Computed values

the process e⁻ + ZrCl₃(OCH₂CF₃) → ZrCl₃ + OCH₂CF₃⁻ (dissociative attachment, gas phase) was studied in PBE0-D3(BJ)//ωB97X-D3(BJ) (remark: not checked against measurements), where its thermochemical threshold energy at 0 K equals 2.50 eV. Within CCSD(T)//ωB97X-D3(BJ), the gas-phase dissociative ionization e⁻ + V(OMe) → V + OCH3⁺ (rearranged) + 2 e⁻ (remark: not checked against measurements; a ground state's spin is unsure) is found to have a thermochemical threshold energy at 0 K of 11.02 eV. the gas-phase ion-pair formation e⁻ + TeHMe → TeH⁻ + CH3⁺ + e⁻ was studied in ωB97M-V//ωB97X-D3(BJ) (remark: not checked against measurements), where its thermochemical threshold energy at 0 K equals 9.95 eV. the gas-phase electron-impact dissociative ionization HNiPr₂ + e⁻ → CH₃⁺ + CH₃CHNHCH(CH₃)₂ + 2e⁻ (parent molecule: diisopropylamine) was studied in B2GP-PLYP-D3(BJ)//ωB97X-D3(BJ) (remark: this method's mean absolute error is over its lab check's limit), where its thermochemical threshold energy at 0 K equals 13.07 eV. the gas-phase dissociative ionization e⁻ + SiH2(OMe) → SiH2⁺ + OCH3 + 2 e⁻ was studied in ωB97M-V//ωB97X-D3(BJ) (remark: not checked against measurements), where its thermochemical threshold energy at 0 K equals 12.60 eV. the ionizing collision of an electron with a free CrOCl₄ molecule producing CrCl₄ + O⁺ + 2e was studied in r2SCAN-D4//ωB97X-D3(BJ) (remark: not checked against measurements), where its thermochemical threshold energy at 0 K equals 16.18 eV. dissociative electron capture by gaseous HfHCl₃ to give HfCl₃⁻ and atomic hydrogen was studied in ωB97M-V//ωB97X-D3(BJ) (remark: not checked against measurements), where its thermochemical threshold energy at 0 K equals 1.94 eV. the gas-phase dissociative electron attachment e⁻ + CF3CF=CHF → CHF=CF + CF3⁻ (parent molecule: (Z)-1,2,3,3,3-pentafluoropropene) was studied in r2SCAN-D4//ωB97X-D3(BJ) (remark: not checked against measurements), where its thermochemical threshold energy at 0 K equals 2.84 eV.